Calculated properties

tetragonal (P42/nmc) ZrO2 with Sr on 3.12% of the cation sites and compensating vacancies on 1.56% of the O sites, clamped to the polar phase's (111) plane at -1% biaxial strain, in its own lowest orientation, one quasi-random Zr31SrO63 cell by r2SCAN (remark: the same calculation in r2SCAN+rVV10 missed its lab check) -> energy relative to the polar Pca21 film 14.7 meV per formula unit
aluminum-doped HfO2, antipolar orthorhombic phase (Pbca), 6.25% of cation sites doped, 1.56% of oxygen sites vacant as compensation, epitaxially strained to the (111) plane of the polar phase at -1% biaxial strain, in its own lowest-energy orientation, single Hf30Al2O63 SQS by r2SCAN (remark: not checked against measurements) -> energy relative to the polar Pca21 film -0.1 meV per formula unit
scandium-doped ZrO2, antipolar orthorhombic phase (Pbca), 6.25% of cation sites doped, 1.56% of oxygen sites vacant as compensation, epitaxially strained to the (111) plane of the polar phase at +3% biaxial strain, in its own lowest-energy orientation, single Zr30Sc2O63 SQS by HSE06 on r2SCAN+rVV10 geometries (remark: not checked against measurements; the polar phase is strongly distorted) -> energy relative to the polar Pca21 film 16.0 meV per formula unit
monoclinic (P21/c) Hf0.5Zr0.5O2 with Ca on 3.12% of the cation sites and compensating vacancies on 1.56% of the O sites, clamped to the polar phase's (111) plane at 0% biaxial strain, in its own lowest orientation, one quasi-random Zr16Hf15CaO63 cell by HSE06 on r2SCAN+rVV10 geometries (remark: not checked against measurements; the monoclinic phase is strongly distorted) -> energy relative to the polar Pca21 film 19.0 meV per formula unit
ZrO2 (Pca2₁) doped with Ce at 6.25% of the cation sublattice, epitaxially strained to the (001) plane of the polar phase at 0% biaxial strain, in its own lowest-energy orientation, single Zr30Ce2O64 SQS by r2SCAN+rVV10 (remark: not checked against measurements) -> energy relative to the polar Pca21 film 0.0 meV per formula unit
La-doped tetragonal (P42/nmc) Hf0.5Zr0.5O2 with La on 6.25% of cation sites and compensating vacancies on 1.56% of O sites, epitaxially strained to the (001) plane of the polar phase at -3% biaxial strain, in its own lowest-energy orientation, single Hf15Zr15La2O63 SQS by PBEsol (remark: the same calculation in r2SCAN+rVV10 missed its lab check; the tetragonal cell is distorted, and is tetragonal only on average) -> energy relative to the polar Pca21 film -9.4 meV per formula unit
polar orthorhombic (Pca21) Hf0.5Zr0.5O2 with Y on 6.25% of the cation sites and compensating vacancies on 1.56% of the O sites, epitaxially strained to the (001) plane of the polar phase at +1% biaxial strain, in its own lowest-energy orientation, single Hf15Zr15Y2O63 SQS by r2SCAN (remark: not checked against measurements) -> energy relative to the polar Pca21 film -5.4 meV per formula unit
polar orthorhombic (Pca21) Hf0.5Zr0.5O2 with Gd on 6.25% of the cation sites and compensating vacancies on 1.56% of the O sites, epitaxially strained to the (111) plane of the polar phase at -2% biaxial strain, in its own lowest-energy orientation, single Hf15Zr15Gd2O63 SQS by r2SCAN+rVV10 (remark: not checked against measurements) -> energy relative to the polar Pca21 film -0.5 meV per formula unit
polar orthorhombic (Pca21) ZrO2 with Ca on 3.12% of the cation sites and compensating vacancies on 1.56% of the O sites, epitaxially strained to the (001) plane of the polar phase at +2% biaxial strain, in its own lowest-energy orientation, single Zr31CaO63 SQS by LDA (remark: not checked against measurements) -> energy relative to the polar Pca21 film -13.2 meV per formula unit
antipolar HfO2, orthorhombic, SG 61 (Pbca), epitaxial constraint: polar phase (011), biaxial strain +2%, orientation chosen by lowest energy for this phase by HSE06 on r2SCAN+rVV10 geometries (remark: not checked against measurements) -> energy relative to the polar Pca21 film 0.1 meV per formula unit
Hf0.5Zr0.5O2 (Pca2₁) doped with Ce at 6.25% of the cation sublattice, epitaxially strained to the (111) plane of the polar phase at -3% biaxial strain, in its own lowest-energy orientation, single Hf15Zr15Ce2O64 SQS by PBEsol (remark: not checked against measurements) -> energy relative to the polar Pca21 film -0.6 meV per formula unit
polar orthorhombic (Pca21) Hf0.5Zr0.5O2 with Al on 6.25% of the cation sites and compensating vacancies on 1.56% of the O sites, clamped to the polar phase's (001) plane at -1% biaxial strain, in its own lowest orientation, one quasi-random Hf15Zr15Al2O63 cell by PBEsol (remark: not checked against measurements) -> energy relative to the polar Pca21 film 0.0 meV per formula unit
polar orthorhombic (Pca21) Hf0.5Zr0.5O2 with Ga on 6.25% of the cation sites and compensating vacancies on 1.56% of the O sites, epitaxially strained to the (111) plane of the polar phase at +1% biaxial strain, in its own lowest-energy orientation, single Hf15Zr15Ga2O63 SQS by r2SCAN (remark: not checked against measurements) -> energy relative to the polar Pca21 film 0.0 meV per formula unit
monoclinic (P21/c) HfO2 with Ce on 6.25% of the cation sites, clamped to the polar phase's (111) plane at -1% biaxial strain, in its own lowest orientation, one quasi-random Hf30Ce2O64 cell by r2SCAN+rVV10 (remark: not checked against measurements; the monoclinic phase is strongly distorted) -> energy relative to the polar Pca21 film 34.6 meV per formula unit
antipolar orthorhombic (Pbca) ZrO2 doped with 6.25 cat.% Ge, epitaxially strained to the (001) plane of the polar phase at -3% biaxial strain, in its own lowest-energy orientation, single Zr30Ge2O64 SQS by HSE06 on r2SCAN+rVV10 geometries (remark: not checked against measurements) -> energy relative to the polar Pca21 film -30.4 meV per formula unit
vacancy-compensated Al-doped ZrO2 (monoclinic, P21/c) with 6.25% Al on cation sites and 1.56% vacancies on O sites, epitaxially strained to the (001) plane of the polar phase at 0% biaxial strain, in its own lowest-energy orientation, single Zr30Al2O63 SQS by LDA (remark: not checked against measurements) -> energy relative to the polar Pca21 film -23.8 meV per formula unit
strontium-doped HfO2, antipolar orthorhombic phase (Pbca), 3.12% of cation sites doped, 1.56% of oxygen sites vacant as compensation, epitaxially strained to the (001) plane of the polar phase at -2% biaxial strain, in its own lowest-energy orientation, single Hf31SrO63 SQS by HSE06 on r2SCAN+rVV10 geometries (remark: not checked against measurements) -> energy relative to the polar Pca21 film -56.5 meV per formula unit
HfO2 (Pbcn, SG 60) with magnesium at 3.12% of cation sites, charge neutrality being kept by oxygen vacancies at 1.56% of oxygen sites, epitaxially strained to the (001) plane of the polar phase at -3% biaxial strain, in its own lowest-energy orientation, single Hf31MgO63 SQS by PBEsol (remark: not checked against measurements) -> energy relative to the polar Pca21 film 13.6 meV per formula unit
Pca2₁ ZrO2 with Y on 6.25% and Ta on 6.25% of the cation sites, epitaxially strained to the (001) plane of the polar phase at +2% biaxial strain, in its own lowest-energy orientation, single Zr28Y2Ta2O64 SQS by r2SCAN+rVV10 (remark: not checked against measurements) -> energy relative to the polar Pca21 film -10.9 meV per formula unit
tetragonal (P42/nmc) ZrO2 with Y on 6.25% of the cation sites and Nb on 6.25% of the cation sites, clamped to the polar phase's (001) plane at -2% biaxial strain, in its own lowest orientation, one quasi-random Zr28Y2Nb2O64 cell by r2SCAN+rVV10 (remark: this method missed its lab check) -> energy relative to the polar Pca21 film -1.6 meV per formula unit
vacancy-compensated Mg-doped ZrO2 (monoclinic, P21/c) with 3.12% Mg on cation sites and 1.56% vacancies on O sites, epitaxially strained to the (001) plane of the polar phase at -2% biaxial strain, in its own lowest-energy orientation, single Zr31MgO63 SQS by r2SCAN+rVV10 (remark: not checked against measurements) -> energy relative to the polar Pca21 film -22.7 meV per formula unit
polar orthorhombic (Pca21) Hf0.5Zr0.5O2 with Mg on 3.12% of the cation sites and compensating vacancies on 1.56% of the O sites, clamped to the polar phase's (001) plane at -1% biaxial strain, in its own lowest orientation, one quasi-random Zr16Hf15MgO63 cell by r2SCAN+rVV10 (remark: not checked against measurements) -> energy relative to the polar Pca21 film 0.0 meV per formula unit
Ba-doped tetragonal (P42/nmc) HfO2 with Ba on 3.12% of cation sites and compensating vacancies on 1.56% of O sites, epitaxially strained to the (111) plane of the polar phase at -2% biaxial strain, in its own lowest-energy orientation, single Hf31BaO63 SQS by r2SCAN+rVV10 (remark: this method missed its lab check; the tetragonal cell is distorted, and is tetragonal only on average) -> energy relative to the polar Pca21 film 35.2 meV per formula unit
Hf0.5Zr0.5O2 in the tetragonal P42/nmc phase with 6.25% silicon substitution on the cation sublattice, epitaxially strained to the (111) plane of the polar phase at -1% biaxial strain, in its own lowest-energy orientation, single Hf15Zr15Si2O64 SQS by PBEsol (remark: the same calculation in r2SCAN+rVV10 missed its lab check; the tetragonal cell is distorted, and is tetragonal only on average) -> energy relative to the polar Pca21 film -32.3 meV per formula unit